Computed values

non-crystalline In-Zn oxide of metal composition In:Zn = 1:3, mean spectrum of 8 random O atoms, defect-free, quenched sample 7, 1 eV broadening, energy scale calibrated to ZnO's measured peak by r²SCAN with half a core hole (remark: not checked against measurements; a learned potential made the glass) → X-ray absorption cross section at the single peak of the oxygen K edge 1.04 Mb
gallium arsenide (GaAs) [F-43m], (111) cleavage, cut between atomic planes 2.46 Å apart, with Ga outermost on one side and As on the other by PBEsol on rescaled r²SCAN geometries (remark: not checked against measurements; may depend on the slab's thickness) → ideal work of separation to form two surfaces relaxed with (1×1) periodicity 2.59 J m-2, unrelaxed cleavage energy (total for both faces) 2.62 J m-2
non-crystalline Ga-Zn oxide of metal composition Ga:Zn = 1:2, O atom (neighbours Zn at 1.94 Å (which has 4 O), Ga at 1.95 Å (4 O), Zn at 1.99 Å (4 O), Zn at 2.06 Å (5 O); 3.65 Å from the defect) at interstitial H (charge -1; as H on metal; nearest metals Zn at 1.7 Å, Ga at 1.7 Å, Ga at 2.7 Å, Zn at 2.8 Å and Zn at 3.1 Å) by r²SCAN ΔSCF (remark: not checked against measurements; a learned potential made the glass; usually not the lowest form at this charge; without the cell's charged background, about 0.2 eV higher per unit of positive charge) → O 1s core-level binding energy shift relative to the O average in the defect-free film -0.34 eV
alpha-GaN, Ru interstitial, charge +1, spin 1/2, about Cs symmetry, nucleus: N with 4 Ga at 1.92 to 2.03 Å and 1 Ru at 2.50 Å, 2.5 Å from the atom with the most spin by hybrid DFT (HSE06) (remark: this charge is never the stable one) → a_iso(¹⁴N) 60.8 MHz, nitrogen-14 anisotropic hyperfine parameter (A∥ − a)/2 5.61 MHz, Voronoi spin population of the atom 0.125 electrons, local s-channel spin population (PAW-sphere projection) 0.020 electrons, spin-up minus spin-down p occupation in the atom's PAW sphere 0.077 electrons